Task: estimate the r2SCAN+rVV10 result for the reaction Mo(C6H6)2 → C12H11Mo* + H* (by C-H scission) at a full inhibitor layer of butanethiol (bound by BuSH → C4H9S* + ½ H2; 5.9 per nm²), less one molecule per cell, on Mo (110), bare (1.54 nm² cell) (remark: a spectator ligand has slipped on or left its metal).
Answer: QTAIM charge of the reacting Mo atom at the transition state 0.21 e, QTAIM charge of the reacting C atom at the transition state -0.44 e and QTAIM charge of the reacting H atom at the transition state -0.10 e

Task: estimate the r2SCAN+rVV10 result for the reaction O-MoCl4* + AlHMe2 → O-MoHCl3* + AlMe2Cl (ligand swap with a co-reactant; following O-H* + MoCl5 → O-MoCl4* + HCl; the grafted Mo is bonded to one O of the surface) on hydroxylated α-cristobalite SiO2(101) with 4.9 single silanols per nm² (1.63 nm² cell).
Answer: qB(reacting Mo, TS) 2.11 e, qB(reacting Cl, TS) -0.51 e, qB(reacting Al, TS) 2.37 e and qB(reacting H, TS) -0.36 e